Simulation summary

compound, space group, system, theory, formation energy [eV]
Sr₆TaO₈, Fm3̄m, "neutral vacant O site, at the O-rich extreme", DFT (r2SCAN), 6.55
Al₂SiTe, I4̄2d, "neutral vacant Te site, at the Te-rich extreme", DFT (r2SCAN), 3.96
Sc₅HfN₄, C2/m, "neutral vacant N site, at the N-rich extreme", DFT (r2SCAN), 4.54
La3AgSn3, C2/m, "neutral Sn vacancy, Sn-rich", DFT (PBEsol), 2.29
olivine-type LiInSiO₄, -, "neutral vacant O site, at the O-rich extreme", DFT (r2SCAN), 5.20
YRu₄Sn₆, I4̄2m, "neutral vacant Y site, at the Y-rich extreme", DFT (r2SCAN), 4.24
rock-salt HgTe, Fm-3m, "neutral Hg vacancy, Hg-rich", r2SCAN+rVV10, 1.08
Nb₁₀C₇, C2/m, "neutral vacant C site, at the C-rich extreme", DFT (r2SCAN), 1.54